Computed values

We ran r²SCAN on Ba2MgIrO6 in Fm-3m and found that its density of states effective mass for electrons is 1.2 m0, its effective density of states for electrons at T = 300 K is 3.4e+19 cm^-3, its energy distance to the next-lowest conduction band with the same spin orientation is 0.47 eV, its effective mass of holes is 2.6 m0, its m*_DOS,h is 3.2 m0 and its effective density of states in the valence band at 300 K is 1.4e+20 cm^-3.
We ran r²SCAN on AlZrSbO6 in P42nm and found that its density of states effective mass for electrons is 1.1 m0, its effective density of states for electrons at T = 300 K is 2.7e+19 cm^-3, its energy separation to the next conduction band is 0.48 eV, its effective mass of holes is 1.8 m0, its m*_DOS,h is 1.8 m0 and its effective density of states in the valence band at 300 K is 5.9e+19 cm^-3.